Simulation summary

* wurtzite AlN in P63mc, No. 186, gallium–carbon defect pair (Ga_Al–C_N), charge +1, spin 1, about C1 symmetry, nucleus: Al with 3 N at 1.85 to 1.86 Å and 1 C at 2.09 Å, 2.09 Å from the atom with the most spin: HSE06 (remark: the isotropic part lacks core polarization) principal ²⁷Al hyperfine coupling of smallest magnitude 11.9 MHz, aluminum-27 A-tensor principal value ranked second by magnitude -13.3 MHz, principal ²⁷Al hyperfine coupling of largest magnitude -13.5 MHz
* α-Al2O3, zinc–carbon defect pair (Zn_Al–C_Al), charge -1, spin 1/2, about C1 symmetry, nucleus: Al with 6 O at 1.75 to 2.06 Å, 3.1 Å from the atom with the most spin: HSE06 (remark: the isotropic part lacks core polarization) principal ²⁷Al hyperfine coupling of smallest magnitude 20.7 MHz, aluminum-27 A-tensor principal value ranked second by magnitude 20.9 MHz, principal ²⁷Al hyperfine coupling of largest magnitude 26.6 MHz